An O atom (bonded to 1 In and 2 Ga; 3.16 Å from the defect) at an O vacancy (charge +2; the missing O was bonded to 1 Ga and 2 Zn; nearest metals Ga at 2.2 Å, Zn at 2.4 Å, Zn at 2.6 Å, Ga at 3.2 Å and Ga at 3.5 Å) in amorphous In-Ga-Zn oxide (In:Ga:Zn = 1:4:1) was studied in LAK on r2SCAN geometries (remark: such values missed their lab check; a learned potential made the glass; includes a lasting rearrangement of the glass), where its quadrupole coupling C_Q of ¹⁷O equals 4.02 MHz.

The band of the C-H stretch of CH3 bonded to N (mixed with the symmetric C-H stretch of CH3 bonded to N; the lower in wavenumber of 2 such; one mode per cell) at the reacting site before the step N-Hf(NH2)(NMe2)2* + NH3 → N-Hf(NH2)2(NMe2)* + HNMe2 (earlier: Hf(NMe2)4 binds at N-H and loses NMe2 as HNMe2, then NH3 replaces the grafted group's NMe2 with NH2, releasing HNMe2) on β-Si3N4(0001) with 6.0 NH2 and 6.0 NH per nm² (1.5 nm² cell) was studied in r2SCAN+rVV10 (remark: not checked against measurements), where its infrared intensity (per cell, field normal to the surface) equals 34 km/mol.

BP (#216) (in tension along [100], other stresses relaxed) was studied in r²SCAN (remark: not checked against measurements; approximate; only a few wavevectors were tested), where its true stress at the first instability (an elastic one) equals 70.4 GPa and its engineering tensile strain at the first instability equals 29.5 %.

Within r2SCAN on HSE06 geometries, Sn on Hf's site next to Sr on Hf's site in monoclinic HfO2 (P21/c) (charge -1, spin 1/2, about C1 symmetry, nucleus: O with 1 Sn at 1.99 Å, 1 Hf at 2.08 Å, 1 O at 2.12 Å and 1 Sr at 2.44 Å, 2.12 Å from the atom with the most spin) (remark: this charge is never the stable one; in a test radical the isotropic part was over 25% off the all-electron value) is found to have an isotropic ¹⁷O hyperfine coupling a of -76.6 MHz and an axial ¹⁷O hyperfine coupling b (A∥ = a + 2b) of -71.5 MHz.

Vacancy-mediated migration of Ca in AlNi (#221) (on Al's site, paired with a vacancy of Al) was studied in PBEsol on r2SCAN geometries (remark: not checked against measurements; activation energies built on it missed their lab check), where its migration barrier (in all three dimensions) equals 2.35 eV and its top of the highest hop in which the guest moves (above the lowest guest-vacancy pair) equals 2.35 eV.

Within r2SCAN on HSE06 geometries, a N atom occupying an O lattice site next to a Ge atom occupying an Al lattice site (N(O)–Ge(Al)) in α-Al2O3 (charge +1, spin 1/2, about C1 symmetry, nucleus: Ge with 1 N at 1.85 Å and 5 O at 1.85 to 1.99 Å, part of the defect, 1.85 Å from the atom with the most spin) (remark: the isotropic part lacks core polarization) is found to have an isotropic ⁷³Ge hyperfine coupling a of 18.3 MHz and an axial ⁷³Ge hyperfine coupling b (A∥ = a + 2b) of 0.39 MHz.

Within HSE, an O vacancy with added H near the interface of amorphous ZrO2 on amorphous Al2O3 (0.9 Å into the amorphous Al2O3 from interface 1) (remark: one site in one model; includes a wider rearrangement of the stack; a lower structure may be missing; the passivant doesn't stay bonded at the defect; a nearby site is lower; a lower state of another sort isn't counted; its depth differs with its charge; not checked against measurements) is found to have a passivation reaction energy (negative if exothermic) exchanging atoms with H2 molecules (Fermi level at mid-gap of amorphous ZrO2) of -0.19 eV.

The band of the bend of OH bonded to Al and Si (one mode per cell) at the reacting site after the step O-SiMe3* + Al2Me6 → O-Al2Me5* + SiMe4 (earlier: SiMe3(NMe2) binds at O-H and loses NMe2 as HNMe2) on α-cristobalite SiO2(101) surface with 4.9 single silanol groups per nm² (1.6 nm² cell) was studied in rev-vdW-DF2 (remark: not checked against measurements; the product may have lower forms), where its infrared intensity (per cell, field normal to the surface) equals 14 km/mol.

Phosphorus on the silicon sublattice at the Si-core 90° Shockley partial dislocation in SiC (#216) (Burgers vector 1/6⟨112⟩, line along ⟨110⟩, glide plane (111), core structure: glide set, with the double-period reconstruction, one defect per 12.3 Å of line) was studied in r²SCAN, where its distance from P to its nearest atom (at the core, charge +1) equals 1.80 Å, its Löwdin charge of P (at the core, charge +1) equals 0.91 e, its distance of its best site from the core's centre (charge +1) equals 2.3 Å and its excess Voronoi volume of its best site in the clean core (charge +1) equals 13.9 %.

Within r²SCAN, an In atom (bonded to 6 O; 2.90 Å from the defect) at interstitial H (charge -1; as a hydroxyl; nearest metals In at 2.5 Å, In at 2.5 Å, In at 2.7 Å, Zn at 2.8 Å and In at 2.9 Å) in amorphous oxide of In and Zn in the atomic ratio 1:1 (remark: not checked against measurements; a learned potential made the glass; it may ionize in a larger cell; metals trap two of the electrons, and in HSE06 such forms are almost never as stable as charge +1; without the cell's charged background, about 0.2 eV higher per unit of positive charge; with the core hole its sign may differ) is found to have an initial-state In 1s binding-energy shift (relative to its element's mean in the defect-free film) of -0.19 eV and an initial-state In 1s binding-energy shift (relative to the same atom without the defect) of 0.10 eV.

A Cu atom occupying a Sn lattice site (Cu(Sn)) in rutile SnO2 (#136) (charge 0, spin 3/2, about C2v symmetry, nucleus: Sn with 6 O at 2.02 to 2.22 Å, 3.92 Å from the atom with the most spin, mean of 2 alike) was studied in HSE (remark: the ground state is unsure), where its net spin on the atom (in its Voronoi cell) equals -0.006 electrons, its net s spin on the atom (in its PAW sphere) equals -0.003 electrons, its net p spin on the atom (in its PAW sphere) equals -0.006 electrons, its net d spin on the atom (in its PAW sphere) equals -0.002 electrons and its net f spin on the atom (in its PAW sphere) equals 0.001 electrons.

Interstitial Mn in MgAl2O4 spinel (Fd-3m) was studied in DD-RSH-CAM (remark: a lower state may be missing; the carriers may be the host's own; a charge may not be stable; a further charge may be stable; this method missed its lab check), where its highest stable charge equals 5 e.